First-principles data

willemite-II silicon nitride
functional: GGA-PBEsol
remark: doubtful: it includes the strain energy of another functional's geometry
ΔE (vs. P63/m phase): 66.10 meV per atom